Computed values

r2SCAN meta-GGA predicts that Lu2NbO8V [#119] has a hole eff. mass (directional harmonic avg.) of 4.903 m_0, a median optical excitation energy of 8.146 eV and a mixing energy relative to LuVO4 and LuNbO4 in the I41/amd structure of 0.923 meV per atom.